Simulation summary

1. c-boron nitride, substitutional Si on the B site adjacent to a N vacancy defect (SiB–VN), charge 0, spin 1, about C3v symmetry: DD-PBE0 on HSE06 geometries net spin on all the B atoms 1.23 electrons, net spin on all the N atoms 0.41 electrons, net spin on all the Si atoms 0.36 electrons